Computed values

Calculations on Hf3N4 [#220] with DFT (r2SCAN) yield an a of 7.534 angstrom.

Calculations on the (010) CrFeB2 surface [#26] (slab thickness = 12.2 Å) with DFT (PBEsol) yield a D(E) averaged from about 0.2 eV below to about 0.2 eV above EF of 0.710 states/eV per atom, a spin polarisation of the electronic states near the Fermi level of 12.03 % and a largest on-site spin moment of 1.539 Bohr magnetons.